{"compound": "bare Ru(0001)", "system": "band of the umbrella of CH3 bonded to three Ru (3 modes per cell) at the reacting site after the step AlMe2* → AlMe* + Me* (earlier: AlMe3 monomer dissociates at its bond to Me), 1.0 nm² cell", "method": "rev-vdW-DF2", "remark": "not checked against measurements; one Me had left the Al atom beforehand, which the equation doesn't show; the product may have lower forms", "IIR per cell (E ⊥ surface) [km/mol]": 33}
{"compound": "amorphous phase of In-Ga-Zn-O with 1:4:1 cation stoichiometry", "system": "O atom (bonded to 1 In and 2 Ga; 3.49 Å from the defect) at an O vacancy holding one H (charge +1; as H on metal; the missing O was bonded to 1 In and 2 Ga; nearest metals Ga at 1.8 Å, Ga at 1.9 Å, In at 2.4 Å, Ga at 3.2 Å and Ga at 3.5 Å)", "method": "r²SCAN", "remark": "such values missed their lab check; a learned potential made the glass; the sign means little, as η is near 1", "nuclear quadrupole coupling constant C_Q of ¹⁷O [MHz]": -4.10, "electric field gradient asymmetry parameter": 1}
{"compound": "beta-Ga2O3", "system": "S_O-V_Ga associate, on the Ga site with 4 O neighbours at a mean 1.84 Å and the O site with 3 Ga neighbours at a mean 1.91 Å, net spin 0 μB at charge -1 and 1 μB at charge -2, in a metastable form at charge -1", "method": "r²SCAN", "remark": "the same atoms are lower as another defect; a lower electronic state was found; one charge is never the lowest (negative U); such values missed their lab check", "lattice relaxation energy in charge state -1, starting from the relaxed structure of charge state -2 [eV]": 1.43}
{"compound": "hydroxylated α-cristobalite SiO2(101) (single silanols, 4.9 OH/nm²)", "system": "band of the umbrella of CH3 bonded to Si (3 modes per cell) at the reacting site before the step O-SiMe3* + HfCl4 → O-HfCl3* + SiMe3Cl (earlier: SiMe3(NMe2) binds at O-H and loses NMe2 as HNMe2), 1.6 nm² cell", "method": "rev-vdW-DF2", "remark": "such values missed their lab check in r2SCAN+rVV10", "intensity-weighted centroid of the harmonic frequencies [cm-1]": 1243}
{"compound": "zinc-blende InP", "system": "point defect In_P, charge +4, atom: In with 3 P at 2.87 to 2.88 Å and 6 In at 3.07 to 3.57 Å, part of the defect", "method": "r2SCAN ΔSCF", "remark": "such values missed their lab check, which had only other elements; one k-point can split like atoms by about 0.3 eV", "ΔEB(In 3d) relative to the perfect crystal [eV]": 1.64, "initial-state term of ΔEB(In 3d) (defective minus perfect crystal) [eV]": 1.79, "final-state contribution to the In 3d core-level shift relative to the perfect crystal [eV]": -0.15}
{"compound": "ZrO2(-111) (monoclinic, fluorinated surface, 18.0 F/nm²)", "system": "reaction Zr(py)2* + 4 F* → Zr vacancy + ZrF4(py)2(g) (py = pyridine) at a top Zr atom (originally bonded to 6 F; already out on the surface, 6.4 Å from its lattice site), in a rebuilt form of the surface, 1.33 nm² cell", "method": "HSE06-D3(BJ)//r2SCAN+rVV10", "remark": "not checked against measurements; crowded by its periodic images; includes a rearrangement of the surface; the surface has many rebuilt forms, and lower ones may exist; the surface is metastable, as it has a lower form", "desorption energy of the etching product [eV]": 3.94}
{"compound": "Ni3Si", "space_group": "Pm-3m", "system": "In on Ni's site, rich limits set by the pure elements or spontaneous vacancies, ignoring other compounds", "method": "r²SCAN", "remark": "not checked against measurements", "In impurity formation energy in the Ni-rich limit, referenced to bulk In [eV]": 1.95, "In impurity formation energy in the Si-rich limit, referenced to bulk In [eV]": 1.37}
{"compound": "amorphous phase of In-Ga-Zn-O with 1:2:1 cation stoichiometry", "system": "O atom (neighbours Ga at 1.80 Å (which has 4 O), Zn at 1.91 Å (4 O), Ga at 1.97 Å (4 O); 2.47 Å from the defect) at interstitial H (charge -1; as H on metal; nearest metals Ga at 1.6 Å, Zn at 2.1 Å, In at 2.8 Å, Zn at 3.0 Å and Zn at 3.2 Å)", "method": "HSE06 ΔSCF on r2SCAN geometries", "remark": "not checked against measurements; a learned potential made the glass; usually not the lowest form at this charge; without the cell's charged background, about 0.2 eV higher per unit of positive charge", "ΔEB(O 1s) with respect to the pristine-film O average [eV]": -0.25}
{"compound": "wurtzite BeO", "system": "point defect La_Be, charge +1", "method": "GGA-PBEsol", "lanthanum–oxygen distance for the 3 closest oxygen neighbors [Å]": 2.11, "k_stretch(La–O) for the 3 nearest O atoms [eV/Å²]": 15.6, "La–O distance (4th nearest O atom) [Å]": 2.13, "La–O stretching force constant for the 4th nearest O atom [eV/Å²]": 14.2}
{"compound": "SiBr3N(CH3)2 on Si-terminated HfSi(210) (b < c < a setting)", "method": "optB88-vdW//rev-vdW-DF2", "remark": "the same calculation in rev-vdW-DF2 missed its lab check", "Ead (negative = bound) [eV]": -1.23, "E_form relative to CH4, NH3, SiH4, HBr and H2 gases [eV]": -2.30}
{"compound": "gaseous Rh(O2CH)", "system": "name: (formato)rhodium", "method": "binary-encounter-Bethe (BEB) theory on G0W0 levels//ωB97X-D3(BJ)", "remark": "not checked against measurements", "peak value of the total electron ionisation cross-section Q_ion [Å²]": 12.4, "electron energy at the peak of the ionisation cross section [eV]": 83}
{"compound": "substitutional chlorine impurity (Cl_O) in low-density (5.24 g cm⁻³) amorphous InGaZnO4", "system": "mean over sites", "method": "HISS", "remark": "a learned potential made the glass; not checked against measurements; only 4 of 8 sites gave a value; a lower hop is often missed; one hop doesn't show how mobile it is; the sites that gave a value needn't be typical", "minimum migration barrier for a single Cl hop in the +1 charge state [eV]": 1.66}
{"compound": "amorphous phase of In-Ga-Zn-O with 10:1:1 cation stoichiometry", "system": "O atom (bonded to 1 In, 1 Ga and 1 Zn at 1.83 to 2.13 Å), defect-free, quenched sample 7", "method": "HSE06 on r2SCAN geometries", "remark": "such values missed their lab check; a learned potential made the glass; the sign means little, as η is near 1", "nuclear quadrupole coupling constant C_Q of ¹⁷O [MHz]": -4.65}
{"compound": "2H-AlN", "system": "point defect Re_Al, charge +3, spin 1/2, about Cs symmetry, nucleus: Al with 4 N at 1.86 to 2.01 Å, 3.23 Å from the atom with the most spin", "method": "PBEsol on HSE06 geometries", "remark": "the isotropic part lacks core polarization", "²⁷Al isotropic hyperfine coupling constant [MHz]": 19.4, "²⁷Al anisotropic hyperfine constant b (A∥ = a + 2b) [MHz]": 3.46}
{"compound": "gas-phase conversion of WH2Br3 to WH3Br2 via protonolysis by H2 with release of HBr", "method": "ωB97M-V//ωB97X-D3(BJ)", "κ_Eck at 100 °C for the highest-lying TS": 1.1, "κ_Eck at 200 °C for the highest-lying TS": 1.1, "κ_Eck at 300 °C for the highest-lying TS": 1.1, "κ_Eck at 400 °C for the highest-lying TS": 1}
{"compound": "W2C", "space_group": "P-31m", "system": "dissolved Cr, rich limits set by the pure elements or spontaneous vacancies, ignoring other compounds", "method": "r²SCAN", "remark": "this method missed its lab check", "activation energy for W-vacancy-mediated diffusion at equilibrium under W-rich conditions, referenced to the most stable site [eV]": 4.03, "Q (V_W mechanism, equilibrium, C-rich, from the most stable site) [eV]": 3.99}
{"compound": "C", "space_group": "Fd-3m", "system": "point defect Zn_C, charge +1, spin 3/2, about Td symmetry, nucleus: C with 4 C at 1.54 to 1.55 Å, 2.54 Å from the atom with the most spin, mean of 12 alike", "method": "r2SCAN on HSE06 geometries", "Voronoi spin population of the atom [electrons]": 0.011}
{"compound": "isolated Ta adatom on Ni(111) under 1.5% biaxial compressive strain", "method": "r2SCAN+rVV10", "remark": "not checked against measurements", "Ed (hopping, easiest direction) [eV]": 0.106}
{"compound": "uncovered (10-10) surface of hexagonal wurtzite-type ZnO", "system": "ordered monolayer of the carboxylic acid C13H26O2 (R-COOH → RCOO* + H*, R = dodecyl, H* on a surface anion), 4.47 molecules per nm², 3 per cell", "method": "optB88-vdW on rev-vdW-DF2 geometries", "remark": "this kind of calculation missed its lab check; such changes were mostly too negative", "vacuum level shift ΔE_vac on coating, excluding band bending [eV]": -0.56}
{"compound": "H abstraction from adsorbed SiH3OC(CH3)(CHC(CH3)(O)) to give adsorbed SiH2OC(CH3)(CHC(CH3)(O)) and adsorbed H on the Ni/Si-terminated NiSi(010) surface (axes b < a < c)", "method": "RPBE//rev-vdW-DF2", "remark": "not checked against measurements; a lower, chelated state may have been missed", "reaction energy E_rxn, non-interacting separate adsorbates [eV]": -0.69}
{"compound": "single interstitial Ga atom in a-ZrO2", "system": "charge +3, Fermi level at mid-gap, mean over cells' lowest sites", "method": "r²SCAN", "remark": "not checked against measurements; a learned potential made the glass", "solution energy with bulk gallium as the reference state [eV]": -1.73, "solution energy relative to a free Ga atom [eV]": -4.56}
{"compound": "V_O close to the interface of SiO2 with unstrained Si0.25Ge0.75(001)", "system": "0.0 Å into the amorphous SiO2 from interface 1, at a site bonded to 2 Si", "method": "r²SCAN", "remark": "one site in one model; shallow levels aren't counted", "charge state stable throughout the band gap of Si0.25Ge0.75 [e]": 0.00}
{"compound": "fluorinated (-111) face of monoclinic-phase HfO2 carrying 18.3 fluorine atoms per square nanometer", "system": "C atom (in CH4, which has no bond to the surface; bonded to 4 H) of reacted AlHMe2 (split into CH3Al (on F) and CH4 (with no bond to the surface)), coverage 0.76 per nm²", "method": "r2SCAN+rVV10", "remark": "the surface is metastable, as it has a lower form; other products may be lower", "r(C-H) [Å]": 1.09, "perpendicular height above the outermost heavy atom of the adsorbate-free substrate [Å]": 1.7}
{"compound": "amorphous phase of In-Ga-Zn-O with 2:3:1 cation stoichiometry", "system": "O atom (bonded to 3 Ga at 1.85 to 1.95 Å), defect-free, quenched sample 8", "method": "r²SCAN", "remark": "such values missed their lab check; a learned potential made the glass", "nuclear quadrupole coupling constant C_Q of ¹⁷O [MHz]": 6.36, "electric field gradient asymmetry parameter": 0.27}
{"compound": "Se vacancy with added F near the interface of amorphous Al2O3 on monolayer WSe2", "system": "1.6 Å into the monolayer WSe2 from interface 1", "method": "HSE06+D3(BJ)", "remark": "one site in one model", "net spin moment of the cell at charge 0 [μB]": 1, "shortest interatomic distance from the F atom to a bonded neighbour, W, charge state 0 [Å]": 2.147, "Q(F) from IAO analysis, charge state 0 [e]": -0.51, "max. Hirshfeld spin per atom (W, q = 0) [μB]": 0.77}
{"compound": "MgO", "space_group": "Fm-3m", "system": "Al on Mg's site next to Li on Mg's site, in its lowest form at each charge", "method": "HSE", "remark": "not checked against measurements", "ΔE^f (q = 0, hydrostatic, ΔV/V0 = -1.5%) [meV]": -78, "ΔE^f (q = 0, hydrostatic, ΔV/V0 = +1.5%) [meV]": 73, "change in defect formation energy at -2% biaxial strain in the (001) plane, most favorable orientation, charge state 0 [meV]": -184, "change in defect formation energy at +2% biaxial strain in the (001) plane, most favorable orientation, charge state 0 [meV]": 101, "formation enthalpy change of the defect in charge state 0 with uniaxial loading along [110] to -1% strain, preferred orientation [meV]": -44, "formation enthalpy change of the defect in charge state 0 with uniaxial loading along [110] to +1% strain, preferred orientation [meV]": 27}
{"compound": "amorphous In-Zn-O with In:Zn = 2:1", "system": "O atom (bonded to 3 In and 1 Zn; 3.25 Å from the defect) at interstitial H (charge +1; as a hydroxyl; nearest metals Zn at 2.4 Å, Zn at 2.5 Å, In at 2.6 Å, Zn at 2.6 Å and Zn at 3.0 Å)", "method": "r²SCAN", "remark": "not checked against measurements; a learned potential made the glass; without the cell's charged background, about 0.2 eV higher per unit of positive charge; with the core hole its sign may differ", "O 1s binding energy shift in the initial-state approximation, relative to the O mean in the pristine film [eV]": 0.29, "initial-state O 1s core-level binding energy shift relative to the same atom in the defect-free structure [eV]": 0.12}
{"compound": "aqueous-phase Si–N bond breaking by H3PO4 in silicon nitride modeled by the Si(OH)3-NHSiH3 cluster", "system": "2 further explicit waters, etchant at 1 mol/L, associative path", "method": "LC-ωPBE-D3(BJ)/SMD//B3LYP-D4", "remark": "this method missed its lab check; the change with temperature is unreliable; ωB97M-V's Si-N barriers are far below those from measured etch rates", "decadic logarithm of the Eyring–Polanyi rate per bond in s⁻¹ at 80 °C with etchant at 1 mol dm⁻³": 5.7, "decadic logarithm of the Eyring–Polanyi rate per bond in s⁻¹ at 160 °C with etchant at 1 mol dm⁻³": 5.2}
{"compound": "the gas-phase protolysis MoCl4 + CH3CH2OH → Mo(CH3CH2O)Cl3 + HCl", "method": "transition-state theory with Eckart tunneling on r2SCAN-D4//ωB97X-D3(BJ)", "remark": "the same calculation in ωB97M-V missed its lab check on rates; overstated, as the saddle lies below the reactants", "log₁₀ of the rate coefficient in cm³ molecule⁻¹ s⁻¹ at 100 °C in the high-pressure limit": -12.8, "log₁₀ of the rate coefficient in cm³ molecule⁻¹ s⁻¹ at 200 °C in the high-pressure limit": -13.1, "log₁₀ of the rate coefficient in cm³ molecule⁻¹ s⁻¹ at 300 °C in the high-pressure limit": -13.2, "log₁₀ of the rate coefficient in cm³ molecule⁻¹ s⁻¹ at 400 °C in the high-pressure limit": -13.3}
{"compound": "Ca/Ti co-substituted Al0.67Sc0.33N in the layered hexagonal phase, kept flat, with cation-site fractions of 4.17% and 4.17%, respectively", "system": "stress-free, one quasi-random Al28Sc16Ti2Ca2N48 cell", "method": "r2SCAN+rVV10", "average AIM (Bader) charge of Al [e]": 2.51, "average AIM (Bader) charge of Sc [e]": 1.88, "average AIM (Bader) charge of Ti [e]": 2.06, "average AIM (Bader) charge of Ca [e]": 1.39, "average AIM (Bader) charge of N [e]": -2.23}
{"compound": "TiSi2", "space_group": "Fddd", "system": "isolated [001] nanowire with a diameter of 1.28 nm, made, with a the shortest axis and c the longest, 78 atoms per repeat, as Ti26Si52", "method": "r²SCAN", "remark": "partly reconstructed from the ideal cut; magnetic here, unlike the bulk, perhaps spuriously; functionals differ widely on its moments", "highest atom-resolved magnetic moment [μB]": 0.64, "minimum local magnetic moment (negative if antiparallel to the largest) [μB]": -0.62, "summed site magnetic moments Σm_i per 78-atom cell [μB]": 0.64}
{"compound": "first intermediate (IM1) of the aqueous TiF3-OTi(OH)3 + H3PO4 reaction (Ti–O cleavage, TiO2 cluster model)", "system": "3 further explicit waters, etchant at 1 mol/L, a path on which the metal first binds the new group; at this point: with the bond whole and a new group other than water on the metal", "method": "ωB97M-V/SMD//B3LYP-D4", "Wiberg bond order (WBO) of the titanium–oxygen bond to the leaving group": 0.68}